Simulation summary

Q³ α-cristobalite SiO₂(101) surface (4.9 SiOH nm⁻²), band of the antisymmetric C-H stretch of CH2 bonded to C and O (3 modes per cell) at the reacting site after the step O-H* + Hf(OEt)4 → O-Hf(OEt)3* + EtOH, 1.6 nm² per periodic cell
functional: r2SCAN+rVV10
remark: such values missed their lab check in r2SCAN+rVV10; the product may have lower forms
minimum harmonic wavenumber among the band's modes: 3012 cm⁻¹
max. harmonic freq. in the band: 3024 cm⁻¹
harmonic wavenumber for polarization perpendicular to the surface: 3023 cm⁻¹
IR frequency in the harmonic approximation, with the E-field along the surface: 3018 cm⁻¹

hydroxylated monoclinic HfO₂(001) (bridging OH density 7.6 nm⁻²), band of the O-H stretch of OH bonded to two Hf (2 modes per cell) at the reacting site after the step O-H* + O-HfCl3* → (O)2HfCl2* + HCl (earlier: HfCl4 binds at O-H and loses Cl as HCl; one surface proton had also moved), 1.1 nm² per periodic cell
functional: r2SCAN+rVV10
remark: such values missed their lab check in r2SCAN+rVV10; the product may have lower forms
minimum harmonic wavenumber among the band's modes: 3813 cm⁻¹
max. harmonic freq. in the band: 3828 cm⁻¹

Al(111) with no preadsorbed species, band of the antisymmetric C-H stretch of CH3 bonded to N (4 modes per cell) at the reacting site after the step SiMe3* → SiMe2* + Me* (earlier: SiMe3(NMe2) dissociates at its bond to NMe2), 1.1 nm² per periodic cell
functional: r2SCAN+rVV10
remark: such values missed their lab check in r2SCAN+rVV10; the product may have lower forms
minimum harmonic wavenumber among the band's modes: 3032 cm⁻¹
max. harmonic freq. in the band: 3081 cm⁻¹

Ge(110) covered with hydrogen except at the reacting site, band of the Ge-H stretch of GeH bonded to three Ge (2 modes per cell) beside the reacting site before the step B2H6(g) → BH3* + BH3(g) (at two bonded surface atoms (bare Ge and bare Ge)), 1.4 nm² per periodic cell
functional: r2SCAN+rVV10
minimum harmonic wavenumber among the band's modes: 2021 cm⁻¹
max. harmonic freq. in the band: 2048 cm⁻¹

β-Si₃N₄(10-10) (NH₂: 4.5 nm⁻², NH: 4.5 nm⁻²), band of the rock of CH3 bonded to Si (mixed with the antisymmetric Si-C stretch of CH3 bonded to Si; motion of the slab's own bonds; the 3rd highest in wavenumber of 3 such; 2 modes per cell) at the reacting site after the step N-H* + SiMe3(NMe2) → N-SiMe3* + HNMe2, 1.3 nm² per periodic cell
functional: r2SCAN+rVV10
remark: such values missed their lab check in r2SCAN+rVV10; the product may have lower forms; less sure, as it couples to atoms that were held
minimum harmonic wavenumber among the band's modes: 661 cm⁻¹
max. harmonic freq. in the band: 677 cm⁻¹

bare Rh(111), band of the antisymmetric C-H stretch of CH3 bonded to Al (2 modes per cell) at the reacting site before the step Cl* + AlMe2* → AlMe2Cl (earlier: AlMe2Cl monomer dissociates at its bond to Cl), 1.0 nm² cell
functional: r2SCAN+rVV10
remark: such values missed their lab check in r2SCAN+rVV10
minimum harmonic wavenumber among the band's modes: 3091 cm⁻¹
max. harmonic freq. in the band: 3102 cm⁻¹

hydroxylated α-Al2O3(0001), with 15.3 bridging OH per nm², band of the bend of OH bonded to two Al (mixed with the rock of CH3 bonded to Si; the lower in wavenumber of 2 such; 6 modes per cell) at the reacting site before the step O-SiMe3* + TiCl4 → O-TiCl3* + SiMe3Cl (earlier: SiMe3(NMe2) binds at O-H and loses NMe2 as HNMe2), 1.4 nm² cell
functional: r2SCAN+rVV10
remark: such values missed their lab check in r2SCAN+rVV10
minimum harmonic wavenumber among the band's modes: 822 cm⁻¹
max. harmonic freq. in the band: 912 cm⁻¹
harmonic wavenumber for polarization perpendicular to the surface: 887 cm⁻¹
IR frequency in the harmonic approximation, with the E-field along the surface: 869 cm⁻¹

Ru(0001) with no preadsorbed species, band of the C-H stretch of CH bonded to two C and N (2 modes per cell) at the reacting site after the step SiH3(NiPr2) → SiH3* + NiPr2*, 1.0 nm² per periodic cell
functional: r2SCAN+rVV10
remark: such values missed their lab check in r2SCAN+rVV10; the product may have lower forms
minimum harmonic wavenumber among the band's modes: 2687 cm⁻¹
max. harmonic freq. in the band: 2692 cm⁻¹

Si(110) covered with hydrogen except at the reacting site, band of the antisymmetric Si-Cl stretch of Cl bonded to Si (2 modes per cell) at the reacting site after the step SiCl4(g) → SiCl3* + Cl* (at two bonded surface atoms (bare Si and bare Si)), 1.3 nm² per periodic cell
functional: r2SCAN+rVV10
remark: the product may have lower forms
minimum harmonic wavenumber among the band's modes: 560 cm⁻¹
max. harmonic freq. in the band: 567 cm⁻¹

H:Si₀.₅Ge₀.₅(100)-2×1 with both atoms of every dimer singly H-terminated, band of the antisymmetric deformation of CH3 bonded to C (mixed with the scissor of CH2 bonded to C and N; antisymmetric deformation of CH3 bonded to N; 8 modes per cell) at the reacting site after the step Si-H* + Hf(NEtMe)4 → Si-Hf(NEtMe)3* + HNEtMe, 1.2 nm² per periodic cell
functional: r2SCAN+rVV10
remark: one random arrangement of the alloy; the product may have lower forms
minimum harmonic wavenumber among the band's modes: 1463 cm⁻¹
max. harmonic freq. in the band: 1492 cm⁻¹
harmonic wavenumber for polarization perpendicular to the surface: 1470 cm⁻¹
IR frequency in the harmonic approximation, with the E-field along the surface: 1479 cm⁻¹

AlN(10-10) with all Al on-top sites singly occupied by NH₂ and all N on-top sites by H, band of the bend of NH bonded to three Al (the 3rd highest in wavenumber of 4 such; 2 modes per cell) at the reacting site before the step N-H* + N-Hf(NH2)3* → (N)2Hf(NH2)2* + NH3 (earlier: HfCl4 binds at N-H and loses Cl as HCl, then NH3 replaces the grafted group's Cl with NH2, releasing HCl (three times)), 0.9 nm² per periodic cell
functional: r2SCAN+rVV10
minimum harmonic wavenumber among the band's modes: 926 cm⁻¹
max. harmonic freq. in the band: 939 cm⁻¹

hydroxylated anatase TiO2(001), with 4.7 terminal OH per nm², band of the Ti-O stretch of OH bonded to Ti (mixed with the bend of OH bonded to Ti; torsion of OH bonded to Ti; the higher in wavenumber of 2 such; 4 modes per cell), 1.3 nm² cell
functional: r2SCAN+rVV10
remark: such values missed their lab check in r2SCAN+rVV10; the real surface's full reconstruction is left out
minimum harmonic wavenumber among the band's modes: 796 cm⁻¹
max. harmonic freq. in the band: 842 cm⁻¹